Simulation summary

Q: What does DFT (r2SCAN) give for trigonal V14Ta3S32 (#164)?
A: The weighted surface energy of the Wulff shape is 0.27 J/m², the proportion of the equilibrium particle surface occupied by the dominant facet type is 47 %, the equilibrium crystal shape (ECS) flatness is 1.84, the elongation of the equilibrium crystal shape is 1, the particle sphericity from the Wulff construction is 0.87 and the formation energy of a 5 nm nanoparticle is -1.060 eV/atom.

Task: estimate the r2SCAN+rVV10 result for YbTe (Fm-3m).
Answer: weighted surface energy of the Wulff shape 0.57 J/m², equilibrium crystal shape (ECS) flatness 1, elongation of the equilibrium crystal shape 1 and formation energy of a 5 nm nanoparticle -1.681 eV/atom

Q: What does r2SCAN+rVV10 give for rhombohedral Ga2Cu3La5Si3BrF (#160)?
A: The weighted surface energy of the Wulff shape is 0.70 J/m², the proportion of the equilibrium particle surface occupied by the dominant facet type is 62 %, the equilibrium crystal shape (ECS) flatness is 3.31, the elongation of the equilibrium crystal shape is 1, the particle sphericity from the Wulff construction is 0.73 and the formation energy of a 5 nm nanoparticle is -1.015 eV/atom.

Experiment gives SiO2 (amorphous) a mean surface energy of 0.259 J/m² (296 K, surface in air, HF solution calorimetry).
Q: What does DFT (r2SCAN) give for SiO2 (Ia-3d) (remark: with most of the surface rearranged)?
A: The weighted surface energy of the Wulff shape is 0.72 J/m², the proportion of the equilibrium particle surface occupied by the dominant facet type is 100 %, the equilibrium crystal shape (ECS) flatness is 1, the elongation of the equilibrium crystal shape is 1, the particle sphericity from the Wulff construction is 0.81 and the formation energy of a 5 nm nanoparticle is -2.884 eV/atom.

Task: estimate the r2SCAN+rVV10 result for In14N9 (I-4m2).
Answer: weighted surface energy of the Wulff shape 0.94 J/m², proportion of the equilibrium particle surface occupied by the dominant facet type 54 %, equilibrium crystal shape (ECS) flatness 2.2, elongation of the equilibrium crystal shape 1, particle sphericity from the Wulff construction 0.79 and formation energy of a 5 nm nanoparticle 0.081 eV/atom

Q: What does r2SCAN+rVV10 give for wurtzite CdS (P63mc)?
A: The weighted surface energy of the Wulff shape is 0.63 J/m² and the equilibrium crystal shape (ECS) flatness is 1.

Task: estimate the DFT (r2SCAN) result for Ruddlesden–Popper gadolinium titanium oxysulfide.
Answer: weighted surface energy of the Wulff shape 0.63 J/m², proportion of the equilibrium particle surface occupied by the dominant facet type 61 %, equilibrium crystal shape (ECS) flatness 2.9, elongation of the equilibrium crystal shape 1, particle sphericity from the Wulff construction 0.74 and formation energy of a 5 nm nanoparticle -3.073 eV/atom

Q: What does r2SCAN+rVV10 give for MgIn3 (Pm-3m)?
A: The weighted surface energy of the Wulff shape is 0.60 J/m², the proportion of the equilibrium particle surface occupied by the dominant facet type is 43 %, the equilibrium crystal shape (ECS) flatness is 1, the elongation of the equilibrium crystal shape is 1, the particle sphericity from the Wulff construction is 0.96 and the formation energy of a 5 nm nanoparticle is 0.041 eV/atom.

Q: What does r2SCAN+rVV10 give for orthorhombic cadmium tin arsenide (#55) (face: (0 2 1))?
A: The weighted surface energy of the Wulff shape is 0.51 J/m², the proportion of the equilibrium particle surface occupied by the dominant facet type is 38 %, the equilibrium crystal shape (ECS) flatness is 1.73, the elongation of the equilibrium crystal shape is 1.01, the particle sphericity from the Wulff construction is 0.87 and the formation energy of a 5 nm nanoparticle is 0.000 eV/atom.

Q: What does DFT (r2SCAN) give for monoclinic Rh3BiO6 (#12)?
A: The weighted surface energy of the Wulff shape is 1.02 J/m², the proportion of the equilibrium particle surface occupied by the dominant facet type is 26 %, the equilibrium crystal shape (ECS) flatness is 1.71, the elongation of the equilibrium crystal shape is 1.03, the particle sphericity from the Wulff construction is 0.88 and the formation energy of a 5 nm nanoparticle is -0.796 eV/atom.

In experiments on ZnSe (F-43m), the surface energy is 0.6 J/m² ((110) face, fracture energy, fracture experiments).
Task: estimate the r2SCAN+rVV10 result for ZnSe (P3).
Answer: weighted surface energy of the Wulff shape 0.51 J/m², equilibrium crystal shape (ECS) flatness 1 and formation energy of a 5 nm nanoparticle -0.696 eV/atom

Q: What does DFT (r2SCAN) give for trigonal LiAsTeO6 (#163) (face: (0 0 1))?
A: The weighted surface energy of the Wulff shape is 0.55 J/m², the proportion of the equilibrium particle surface occupied by the dominant facet type is 54 %, the equilibrium crystal shape (ECS) flatness is 3.69, the elongation of the equilibrium crystal shape is 1, the particle sphericity from the Wulff construction is 0.72 and the formation energy of a 5 nm nanoparticle is -1.311 eV/atom.

Task: estimate the DFT (r2SCAN) result for tetragonal Ho2PrLaSb2Se2 (#139) (face: (0 0 1)).
Answer: weighted surface energy of the Wulff shape 0.55 J/m², equilibrium crystal shape (ECS) flatness 1.08, elongation of the equilibrium crystal shape 1, particle sphericity from the Wulff construction 0.81, formation energy of a 5 nm nanoparticle -1.609 eV/atom and {001} Wulff area fraction 35 %

Task: estimate the r2SCAN+rVV10 result for hexagonal Bi4Ti3CsSe (#191).
Answer: weighted surface energy of the Wulff shape 0.48 J/m², proportion of the equilibrium particle surface occupied by the dominant facet type 44 %, equilibrium crystal shape (ECS) flatness 1.78, elongation of the equilibrium crystal shape 1, particle sphericity from the Wulff construction 0.89 and formation energy of a 5 nm nanoparticle -0.402 eV/atom

Task: estimate the r2SCAN+rVV10 result for trigonal CuPt2 (#164).
Answer: weighted surface energy of the Wulff shape 2.01 J/m², proportion of the equilibrium particle surface occupied by the dominant facet type 34 %, equilibrium crystal shape (ECS) flatness 1.36, elongation of the equilibrium crystal shape 1, particle sphericity from the Wulff construction 0.90 and formation energy of a 5 nm nanoparticle 0.119 eV/atom

Q: What does r2SCAN+U give for rhombohedral MoCa3O6 (#148)?
A: The weighted surface energy of the Wulff shape is 0.98 J/m², the proportion of the equilibrium particle surface occupied by the dominant facet type is 40 %, the equilibrium crystal shape (ECS) flatness is 1, the elongation of the equilibrium crystal shape is 1, the particle sphericity from the Wulff construction is 0.94 and the formation energy of a 5 nm nanoparticle is -2.810 eV/atom.